formula & case & functional & remark & ε(+4/+2) − E$_{VBM}$, 4H-SiC [eV] \\
\hline
near-interface V_O(H)_2 defect in the SiO$_2$/4H-SiC(11$\bar{2}$0) stack & z = 0.6 Å into amorphous SiO$_2$, with z = 0 at interface 1 & TASK & one site in one model; one charge is only metastable; the passivant doesn't stay bonded at the defect; a nearby site is lower; a lower state of another sort isn't counted; the same calculation in HSE06 missed its lab check & -1.99 \\